Simulation summary

With r2SCAN, we obtain for CuPO₄ [No. 62] a formation energy from the elements of -1.57 eV per atom.

With r2SCAN, we obtain for AgSnSe2 [P4/mmm] a formation energy from the elements of -0.27 eV per atom. In experiments on AgSnSe2 (Fm-3m), the formation enthalpy is -148 kJ/mol, or -0.383 eV/atom (298 K, EMF).

With r2SCAN, we obtain for Cu5AsSe6 [C2/m] a formation energy from the elements of -0.09 eV per atom.

With r2SCAN, we obtain for La₃Co₇C₂ [No. 166] a formation energy from the elements of 0.02 eV per atom.

With r2SCAN, we obtain for Y₆BiAs₂S₃ [No. 12] a formation energy from the elements of -1.90 eV per atom.

Calculations on WRh₂Cu [No. 59] with r2SCAN yield a formation energy from the elements of -0.16 eV per atom.

With r2SCAN, we obtain for LiCdSbF₆ [No. 149] a formation energy from the elements of -2.54 eV per atom.

With r2SCAN, we obtain for Y₃Pt₄Zn₂ [No. 12] a formation energy from the elements of -1.07 eV per atom.

Calculations on Pt₅Si [No. 12] with r2SCAN yield a formation energy from the elements of -0.28 eV per atom.

With r2SCAN, we obtain for Rb₃Y₂PuO₆ [No. 12] a formation energy from the elements of -2.86 eV per atom.

With r2SCAN+rVV10, we obtain for LiNpSn₂Br₈ [No. 10] a formation energy from the elements of -1.29 eV per atom.

Calculations on Hf4IrAs [P4/mcc] with r2SCAN yield a formation energy from the elements of -0.79 eV per atom.

Calculations on V₃WMo₄ [No. 123] with r2SCAN yield a formation energy from the elements of -0.12 eV per atom.

Calculations on BaRhSn₄ [No. 63] with r2SCAN yield a formation energy from the elements of -0.51 eV per atom.

Calculations on Ti3Au2Zn4 [C2/m] with r2SCAN yield a formation energy from the elements of -0.34 eV per atom.

With r2SCAN, we obtain for Ti₂NbCo [No. 123] a formation energy from the elements of -0.16 eV per atom.